DFT results

[rev-vdW-DF2] ZnSnO2 (space group P4mm), at 6 GPa: volume = 14 Å³/atom
[GW (G₀W₀@PBE)] MgZnGe2O6 (space group R3): calculated smallest direct gap = 5.535 eV
[LDA] RbLaF4 (space group R-3m), +0.8% biaxial strain in the (0001) plane: energy relative to the unstrained cell = 0.496 meV/atom, mean in-plane stress, positive in tension = 0.972 GPa
[LDA] ordered Ta₀.₅Nb₀.₅N (space group Cm): lattice constant a = 10.33 Å, lattice constant b = 5.753 Å, lattice constant c = 5.165 Å, density = 11.32 g/cm³, mean distance to the nearest neighbour = 2.070 Å, β of the conventional cell = 120.0 °
[r2SCAN+rVV10] GaTaAs₂Br₂ (space group Pm) (remark: doubtful): mean electron effective mass = 1.26 m_e
[MACE-MPA-0 (machine-learned potential)] Ru₂PtAgAl (space group I4mm), ε = +4.5% along [110], all other strain components zero: energy relative to the unstrained cell = 22.08 meV/atom, uniaxial stress, positive in tension = 10.04 GPa
[PBE+D3(BJ)-ATM] ordered InGa₀.₅Al₀.₅O₃ (space group P6̄m2): calculated smallest direct gap = 2.065 eV
[PBE] K₂La₂Hf₃O₁₀ (space group I4/mmm): mean electron effective mass = 1.56 m_e